* the reaction Mo((CH3)3CN)2(N(CH3)2)2(g) + 8 H2O(g) → Mo(s) + 2 CH3C(CH2)CH3(g) + 4 CO2(g) + 15 H2(g) + 2 N2(g): ωB97M-V with measured sublimation enthalpies (remark: this method missed its lab check) reaction enthalpy at 298 K 4.20 eV
* reaction Rh(acac)(CO)2(g) + 19/2 O3(g) → Rh(s) + 3 CO2(g) + 4 CO(g) + 19/2 O2(g) + 7/2 H2O(g), acac: acetylacetonate: ωB97M-V with measured sublimation enthalpies (remark: this method missed its lab check) reaction enthalpy at 298 K -36.73 eV
* the reaction Ru(C6H6)(tmm)(g) + 10 HCOOH(g) → Ru(s) + 20 CO(g) + 16 H2(g), tmm: trimethylenemethane: CCSD(T) with measured sublimation enthalpies reaction enthalpy at 298 K 12.87 eV
* reaction Ir(acac)(CO)2(g) + 1/2 BH3(g) → Ir(s) + 1/2 BH2OC(CH3)(CHC(CH3)(O))(g) + 2 CHCOH(g) + 1/2 CO2(g), acac: acetylacetonate: ωB97M(2) with measured sublimation enthalpies (remark: the same calculation in ωB97M-V missed its lab check) reaction enthalpy at 298 K 4.64 eV